{"compound": "Ba5Ru2O10", "space_group": "C2221", "method": "r²SCAN and HSE06", "ε_inf": 4.54, "ionic part of the relative permittivity": 16.4, "refr. index": 2.13, "birefringence": 0.143, "sub-gap reflectivity R": 0.130, "electronic polarizability [Å³ per formula unit]": 35.8}
{"compound": "CuCo2(AsO4)2", "space_group": "P-1", "method": "r²SCAN+U and HSE06", "ε_inf": 3.46, "ionic part of the relative permittivity": 3.88, "refr. index": 1.86, "birefringence": 0.115, "sub-gap reflectivity R": 0.090, "electronic polarizability [Å³ per formula unit]": 16.8}